| formula | space group | system | functional | remark | result |
|---|---|---|---|---|---|
| the reaction Mo(C6H6)2(g) + 2 SiH3CH3(g) → MoSi2(s) + 2 C6H6(g) + C2H2(g) + 5 H2(g) | - | - | RPBE//rev-vdW-DF2 | this method missed its lab check, putting depositions too far uphill | ΔE_elec of reaction 0.64 eV; Gibbs free energy of reaction at 200 °C and 1 bar partial pressure of each gas -2.72 eV; Gibbs free energy of reaction at 300 °C and 1 bar partial pressure of each gas -3.31 eV; Gibbs free energy of reaction at 400 °C and 1 bar partial pressure of each gas -3.91 eV |
| amorphous InGaZnO4 with 6.9 OH/nm² | - | reaction [C4H9S]* + HfCl4 → Cl* + [C4H9S]HfCl3 at a full inhibitor layer of butanethiol (bound by BuSH + OH* → C4H9S* + H2O; 5.2 per nm²), surface cell area 1.16 nm², p = 10 Pa | transition-state theory on optB88-vdW//r²SCAN+rVV10 | not checked against measurements; in the adsorbed product the ligand only bridges to the surface; one patch of a glass that a learned potential made; the separated products may be too high; the slab has a lower form; with estimated vibrations | Arrhenius activation energy for desorption of the gaseous product at 250 °C 1.51 eV; log10(k_des/s⁻¹) of the gaseous product at 250 °C 7.0 |
| Hf0.5Zr0.5O2:Sr (3.12 cat%) in the monoclinic P21/c phase with compensating V_O on 1.56% of sites | - | coherent with the (111) plane of the polar phase at +2% biaxial strain, in its own most stable orientation, one SQS supercell (Zr16Hf15SrO63) | r²SCAN+rVV10 | - | density 8.030 g/cm^3; ω_eff of the polar phonons 335 cm^-1 |
| monoclinic HfO2 | P2_1/c | Mo interstitial defect (Mo_i), total magnetization (μB): 1 for q = -3, 0 for q = -4 | DD-r²SCAN | one charge is never the lowest (negative U) | transition level (3-/4-) above Ev 6.16 eV; transition level (3-/4-) below Ec 0.42 eV |
| a-Y2O3 | - | reaction Y-O + HF → Y-F + H-O of one molecule with one Y-O bond, at one 3.91 Å bond picked for a low transition state, with the attacked Y bonded to 5 O, and the leaving O to 3 Y at angles of 81°, 89° and 136° to the bond, before the molecule comes | r²SCAN+rVV10 | a learned potential made the glass | Bader effective charge of the Y being attacked 2.15 e; Bader effective charge of the departing O atom -1.44 e |
| bare Mo(110) | - | Ga atom (bonded to 3 C, and to 3 Mo of the surface) of intact adsorbed GaMe3, coverage 0.89 per nm² | r²SCAN on r²SCAN+rVV10 geometries | at best metastable, as a reacted form is lower | ground-state Bader charge of Ga 0.84 e; q_Bader(Ga) with the core hole (hole charge included) 0.88 e; Bader electrons gained by the adsorbate upon core-hole creation (overestimates the charge transfer) 0.81 |
| TiN | Fm-3m | uniaxial strain εzz, z ⊥ (110), εxx = εyy = εxy = 0 | r2SCAN | run without spin, though a magnetic state lies lower at the highest stress | strain energy at 1.2% tensile strain 2.4 meV atom⁻¹; strain energy at 3% tensile strain 14.2 meV atom⁻¹; strain energy at 6% tensile strain 52.6 meV atom⁻¹ |
| Se-substitutional I in freestanding ML InSe | - | - | dielectric-dependent range-separated hybrid r²SCAN | depends on the cell's size; such values missed their lab check | acceptor level (0/1-) above Ev 2.39 eV; acceptor level (0/1-) below Ec 0.79 eV; defect level ε(0/-1) with respect to the vacuum level -4.56 eV |
| first transition state in the aqueous cleavage of the Si-N bond of Si(NH2)3-NH2 (a cluster model of silicon nitride) by water (helped by NH4⁺) | - | 3 further explicit waters, etchant at 1 mol/L, associative path; at this point: Si-O forms and H transfer | B3LYP-D4/C-PCM | - | Si–N_LG distance (LG: leaving group) 1.887 Å; absolute value of the imaginary frequency 83 cm^-1; d(Si–O) of the forming bond 2.467 Å; entering group–reaction centre–leaving group angle 169 deg |
| zinc-blende SiGe | F-43m | S on Si's site, an ordered alloy, charge +2, Td symmetry, atom: the defect's S, with 4 Ge as neighbours | r2SCAN | - | single-atom spring constant k_max along the stiffest direction with all other atoms clamped 6.10 eV/Å²; middle eigenvalue of the on-site force-constant matrix with all other atoms held fixed 6.03 eV/Å²; lowest eigenvalue of the single-atom Hessian (all other atoms frozen) 6.02 eV/Å² |
| gas-phase proton-transfer reaction Zn(C2H5)2 + CH3OH → Zn(C2H5)(CH3O) + C2H6 | - | - | transition-state theory with Eckart tunneling on ωB97M-V//ωB97X-D3(BJ) | this method missed its lab check on rates | base-10 logarithm of the high-pressure-limit probability of reaction per collision at 100 °C -13.1; base-10 logarithm of the high-pressure-limit probability of reaction per collision at 200 °C -11.5; base-10 logarithm of the high-pressure-limit probability of reaction per collision at 300 °C -10.4; base-10 logarithm of the high-pressure-limit probability of reaction per collision at 400 °C -9.6 |
| methylated amorphous SiO2 (a model of SiOCH), with 2.8 Si-CH3 and 1.4 OH per nm² | - | reaction OH* + EtOH → OEt* + H2O (EtOH = ethanol), 1.45 nm² cell, gas at 10 Pa | transition-state theory on optB88-vdW//r²SCAN+rVV10 | r2SCAN+rVV10 missed its lab check on sticking probabilities; one patch of a glass that a learned potential made; the slab may have a lower form; with estimated vibrations | log10 of the net rate per site in s⁻¹ at 150 °C, for this reaction in the absence of competing ones -5.5; log10 of the net rate per site in s⁻¹ at 250 °C, for this reaction in the absence of competing ones -4.6; log10 of the net rate per site in s⁻¹ at 350 °C, for this reaction in the absence of competing ones -3.9; log10 of the net rate per site in s⁻¹ at 450 °C, for this reaction in the absence of competing ones -3.4 |
| H-terminated Si(100)-(2×1) (one H per dimer atom) | - | surface Si atom (bonded to H and 2 Si, and to Cl of the adsorbate; 0.1 Å above the adsorbate-free surface's top heavy atom) beside reacted PCl3 (split into Cl2P (on Si) and Cl (on Si)), θ = 0.85 nm⁻² | r²SCAN on r²SCAN+rVV10 geometries | other products may be lower | ground-state Bader charge of Si 1.18 e; q_Bader(Si) with the core hole (hole charge included) 0.18 e |
| SrAu2Si2 | I4/mmm | cell and coordinates from the r²SCAN meta-GGA | LAK | - | G/A (ballistic) across (001) 0.567 ×10¹⁵ S/m²; G/A (ballistic) across (100) 0.509 ×10¹⁵ S/m²; G/A (ballistic) across (110) 0.488 ×10¹⁵ S/m²; G/A (ballistic) across (101) 0.513 ×10¹⁵ S/m²; G/A (ballistic) across (111) 0.494 ×10¹⁵ S/m² |
| non-crystalline In–Ga–Zn oxide with [In]:[Ga]:[Zn] = 5:1:3 | - | O atom (bonded to 2 In and 1 Zn; to 2 In and 2 Zn without the defect; 2.40 Å from the defect) at an O vacancy (charge +2; the missing O was bonded to 3 In and 1 Zn; nearest metals In at 2.3 Å, In at 2.3 Å, Zn at 2.6 Å, In at 2.6 Å and In at 3.7 Å) | HSE06 on r²SCAN geometries | such values missed their lab check; a learned potential made the glass | C_Q(¹⁷O) 4.29 MHz |
| regular Zn-O bond near the a-Al2O3/a-In3GaZn2O8 interface | - | 0.6 Å into the amorphous In3GaZn2O8 from interface 2, total charge 0, reaction: Zn-O + H2 → Zn-H + H-O | r²SCAN+rVV10 | one path at one site in one model; may include a change elsewhere in the stack; not checked against measurements | back-reaction barrier, Eb,rev 1.02 eV |
| SiClF(ads) → SiF(ads) + Cl(ads) on C54-TiSi2(131) (Si/Ti termination, a < b < c) | - | - | r²SCAN+rVV10//rev-vdW-DF2 | not checked against measurements | energy of reaction with all species adsorbed separately -0.36 eV |
| wurtzite GaN with Sr on 25% of the cation sites and Ge on 25% of the cation sites | - | stress-free, one quasi-random Ga24Sr12Ge12N48 cell | PBEsol | not checked against measurements | a lattice parameter 3.390 Å; unit-cell edge c 5.356 Å |
| LiLaBi2 | P4/nmm | r2SCAN structure | r²SCAN + SOC + Boltzmann transport with a constant mean free path | the same calculation in r2SCAN missed its lab check; without dispersion, so weakly bound layers or chains may lie too far apart; so anisotropic that a polycrystal's value can lie far from the mean | ordinary Hall coefficient for B ∥ a and ωcτ ≪ 1 at 295 K (RH < 0 for electrons) -114 ×10⁻¹⁰ m³/C; ordinary weak-field Hall coefficient at 295 K with the field along the c axis (negative for electron-like carriers) -8.47 ×10⁻¹⁰ m³/C; direction-averaged initial slope dρ_H/dB of the ordinary Hall resistivity at 295 K (negative if electron-like) -78.6 ×10⁻¹⁰ m³/C |
| isolated neutral Ag–W diatomic system | - | lowest-energy state found, with respect to the isolated atoms | scalar-relativistic ωB97M-V | not checked against measurements; lacks spin-orbit coupling, which matters here | interatomic potential energy U(r) at r = 1.8 Å 6.626 eV; interatomic potential energy U(r) at r = 2 Å 1.862 eV; interatomic potential energy U(r) at r = 2.2 Å -0.332 eV; interatomic potential energy U(r) at r = 2.4 Å -1.257 eV |
| clean Si(001)-2×1, with one Ga atom in the nearest like top site that isn't bonded to the site | - | reaction SiH4(g) → SiH3* + H* (dissociative adsorption) at the two atoms of one dimer (bare Si and bare Si), 2.36 nm² cell | transition-state theory on rev-vdW-DF2//r²SCAN+rVV10 | r2SCAN+rVV10 missed its lab check on barriers | lg(r/s⁻¹) per free surface site, gas → TS, 1 Torr, 400 °C 2.3; lg(r/s⁻¹) per free surface site, gas → TS, 1 Torr, 600 °C 2.4; lg(r/s⁻¹) per free surface site, gas → TS, 1 Torr, 800 °C 2.6; lg(r/s⁻¹) per free surface site, gas → TS, 1 Torr, 1000 °C 2.7; log10 k_ads→TS (k in s⁻¹) at 400 °C 9.2; log10 k_ads→TS (k in s⁻¹) at 600 °C 9.9 |
| shorted PbTiO3-based FeCAP (P4mm phase, (001) orientation) with Pd(001) electrodes | - | 16 cation planes thick, ending in TiO2 below and PbO above, fcc Pd strained to fit the film, abrupt single-domain model, polarized away from the top interface | TASK on r²SCAN+rVV10 geometries | the same calculation in HSE06 missed its lab check; carriers spilled into the film in r2SCAN+rVV10, so barriers and fields reflect a pinned band edge, not the interface | n-type SBH (polarization away from the interface) 1.68 eV; Φn (P pointing toward the interface) 0.06 eV; hole Schottky barrier height with polarization pointing away from the interface 0.77 eV; p-type Schottky barrier with polarisation pointing towards the interface 2.39 eV |
| hydroxylated α-Al2O3(0001), with 15.3 bridging OH per nm² | - | ordered monolayer of the aminosilane C22H49NSi (O-H* + R-SiMe2(NMe2) → O-SiMe2R* + HNMe2, R = octadecyl) | r²SCAN+rVV10 on rev-vdW-DF2 geometries | this kind of calculation missed its lab check | grafting density giving the lowest per-molecule energy (of 2.04, 2.56 and 3.41) 2.56 molecules/nm² |
| Cl substituting for Co at the coincidence interface of Si-terminated CoSi2(111) with β-Si3N4(0001) | - | 0.49 nm² of interface per solute atom, surface cell ratio 4:1, relative rotation 0°, residual Si3N4 strain -1.2% / -1.2% | RPBE | not checked against measurements; an idealized interface, with no sites tried inside the Si3N4; the solute relaxes over 1 Å off that site | segregation energy at the most stable site, relative to a substitutional site in bulk CoSi2 (negative = favorable segregation) -1.22 eV |
| Pca2_1 ZrO2:(Al,Gd) with 6.25% Al and 6.25% Gd on the cation sublattice and 3.12% charge-compensating V_O on the O sublattice | - | unstressed, one Zr28Al2Gd2O62 special quasi-random structure, single-domain, long axis labelled 1, positive 3 along the polarization relative to the fluorite parent phase | HSE06 | not checked against measurements; a more distorted form of the stress-free polar phase is lower | piezoelectric coefficient e33 -1.87 C m⁻²; piezoelectric coefficient e31 -2.10 C m⁻²; piezoelectric coefficient e32 -1.71 C m⁻²; piezoelectric coefficient e15 -0.29 C m⁻²; piezoelectric coefficient e24 0.76 C m⁻² |
| gas-phase reaction SnH3(iPr) → SnH2 + C3H8 | - | - | ωB97M(2)//PBE0-D3(BJ) | not checked against measurements | ΔH_298K for the reaction 53.1 kJ/mol |
| gas-phase reaction TeH(NEtMe) → TeH(NHMe) + C2H4 | - | - | r²SCAN-D4//PBE0-D3(BJ) | not checked against measurements | ΔH‡_298K for a single step 232.8 kJ/mol |
| Ru(0001) with adsorbed SiCl(CH3)2 | - | - | rev-vdW-DF2 | - | shortest Si–Ru bond length between adsorbate and surface 2.38 Å; shortest Cl–Ru bond length between adsorbate and surface 2.47 Å; carbon–silicon bond length in the adsorbate 1.89 Å; silicon–chlorine bond length in the adsorbate 2.27 Å |
| t-phase (P42/nmc) HfO2 containing 12.5 at.% Al on a cation basis and compensating V_O on 3.12% of the O sites, with Al successively filling adjacent cation planes parallel to (001) of the polar phase | - | Hf28Al4O62 periodic cell, no epitaxial constraint, relaxed lattice | HSE06 on r²SCAN+rVV10 geometries | not checked against measurements; the tetragonal cell is distorted, and is tetragonal only on average | highest occupied energy level vs. that of the polar Pca2_1 polymorph, aligned on the anions -0.10 eV; CBO with respect to the polar Pca21 phase, aligned at the anions 0.28 eV |
| the transition state of the gas-phase abstraction RhCl3 + CH3 → RhCl2 + CH3Cl | - | quartet path | ωB97X-D3(BJ) | - | absolute value of the imaginary frequency 449 cm^-1; r(Rh–C) for the extra bond linking the two reactants 2.35 Å; Rh-C MBO (additional reactant–reactant bond) 0.50; Hirshfeld fragment charge (first reactant) -0.20 e; fragment spin population of reactant 1 3.06 |
| GaAs | F-43m | P_Ga at the As core of the 90° Shockley partial dislocation, Burgers vector 1/6⟨112⟩, line along ⟨110⟩, glide plane (111), core structure: glide set, with the double-period reconstruction, one defect per 16.0 Å of line | HSE06 on r²SCAN geometries | the same calculation in r2SCAN missed its lab check in Si; the core shifts or is rebuilt, so it depends on the defects' spacing; includes the potential of a charged line, which depends on the cell | segregation energy to the dislocation with EF at VBM + 0.25 eV, sign chosen so that positive means attraction 0.22 eV; segregation energy to the dislocation with EF at VBM + 1.11 eV, sign chosen so that positive means attraction 2.19 eV |
| reaction SiF(NCO)(g) → SiF(g) + NCO(g) | - | - | B2GP-PLYP-D3(BJ)//ωB97X-D3(BJ) | not checked against measurements | bond dissociation energy D_0 5.00 eV |